First-principles data

crystal, symmetry, system, functional, remark, result, experiment
Mg3Zn3S4Se2, P3m1, +1% uniaxial strain along [1-100], DFT-r2SCAN, -, computed band gap 2.5 eV, -
PtIr3Ge2, P-6m2, -, PET-OMat-S (machine-learned potential), without LO-TO splitting, highest zone-center phonon frequency 228 cm-1, -
C6Cl2N2S4, P21/c, at 4 GPa, HSE06+D3(BJ), -, computed smallest direct gap 1.205 eV, -
VSn2PtTe8, P-3m1, -, r2SCAN+SOC, -, "density of states within about 0.4 eV of the Fermi level 0.523 states/eV per atom; largest spin moment on one atom 2.035 μB; largest orbital moment on one atom, in size 0.047 μB", -
tetragonal ordered Cd0.25Hg0.5Zn0.25Te, "P-4m2, no. 115", -, PET-MAD-S 1.6+D3(BJ) (machine-learned potential), -, lowest optical phonon at the zone centre (negative if imaginary) 21.06 cm⁻¹, -
cubic KNbN2, "Fd-3m, no. 227", -, DFT-r2SCAN, doubtful: two programs disagree under PBEsol, formation energy -0.9 eV/atom, -
hexagonal RhCo3, "P-6m2, no. 187", -, MS2, "doubtful: the average over energy may be far from the value at the Fermi level itself, and can even change the other way", density of states within about 0.2 eV of the Fermi level 0.942 states/eV per atom, -
tetragonal InBi, "P4/nmm, no. 129", biaxially strained by -3.6% in the (100) plane, sX-LDA, -, density of states within about 0.2 eV of the Fermi level 0.205 states/eV per atom, -
V2GaC MAX phase, -, biaxially strained by -2.4% in the (10-10) plane, DFT-HSE06, -, "density of states within about 0.2 eV of the Fermi level 0.417 states/eV per atom; energy relative to the unstrained cell 18.74 meV/atom; mean in-plane stress, positive in tension -11.23 GPa", -
trigonal HfTaNbN3, "P3m1, no. 156", keeping the TiTaNbN3 lattice, DFT-r2SCAN, -, density of states within about 0.2 eV of the Fermi level 0.362 states/eV per atom, -
Nb2V2Si4As3P, I4mm, -, DFT-HSE06, -, density of states within about 0.4 eV of the Fermi level 0.160 states/eV per atom, -
rhombohedral ordered AlP0.2As0.8, "R-3m, no. 166", +3.6% axial strain along [0001] at fixed cross-section, MVS, -, density of states within about 0.2 eV of the Fermi level 0.261 states/eV per atom, -
tetragonal Ag4CuAuNb2Te8, "I-4m2, no. 119", at 3 GPa, revPBE0, -, computed band gap 2.3 eV, -
S, C2/c, -, DD-RSH-CAM, -, computed band gap 3.4 eV, S (Fddd): band gap 2.65 eV (direct)
Ca2Au2Cu3, C2/m, -, DFT-r2SCAN, -, computed band gap 0.0 eV, -
Sc6InBAl4N12, Cm, -, PET-OMAD-S+D3(BJ) (machine-learned potential), without LO-TO splitting, highest zone-center phonon frequency 1088 cm-1, -